Compound & Symmetry & Case & Functional & Result \\
\hline
BeLiSb & P4/nmm & - & PET-MAD-S 1.6 (machine-learned potential) & Voigt–Reuss–Hill shear modulus 34.03 GPa; aggregate Young's modulus Y (VRH) 83.68 GPa; elastic stiffness constant C11 101.5 GPa; elastic stiffness constant C12 27.65 GPa; elastic stiffness constant C13 27.07 GPa; elastic stiffness constant C33 97.88 GPa \\
Sc3As2S & Immm & at 5 GPa & DFT-HSE06 & theoretical bandgap 0.00 eV \\
CoZrMg & Cmcm & at 6 GPa & LDA (VWN) & electronic DOS in a window of about ±0.2 eV centered on the Fermi energy 0.681 states/eV per atom \\
In3S & R-3m & - & DFT-PBEsol & formation energy per atom -0.22 eV atom⁻¹ \\
diiron silicide & P-3m1 & +0.5% biaxial strain in the (0001) plane & DFT-PBEsol & magnetic moment per atom 0.67 Bohr magnetons per atom \\
AlBN2 & P-4m2 & +0.75% biaxial strain in the (110) plane & TM & V/N 8.1 A^3/atom \\
Ga5InAs6 & P3m1 & - & DFT-r2SCAN & mass density 5.335 g/cm^3; mean nearest-neighbor separation 2.471 Å; lattice constant a 4.044 Å; lattice parameter c 20.07 Å; ⟨dNN⟩ (As site, 4-fold coordination) 2.488 Å \\
BiRbS2 & R3m & - & optB88-vdW & V/N 29.5 A^3/atom \\